DFT results

Ni4Hf3As4 (space group P1), Sn substituting for As (site 1 of 4), 1-in-12 replacement; DFT-PBEsol; energy of substitution 1.13 eV
ZrTeSe4 (space group P2/m), free-standing 2D crystal, 1-layer slab; HSE06+D3; ionization energy 5.95 eV
TiNbCo4Al2 (space group P4/mmm); DFT-PBEsol; mixing energy relative to TiCo2Al and NbCo2Al in the Fm-3m structure 4.064 meV per atom
NiBa2F6(10-10) surface (space group P-3m1), 9.9-Å-thick slab; SOGGA (remark: doubtful: it includes the strain energy of another functional's geometry); surface energy 0.62 J/m2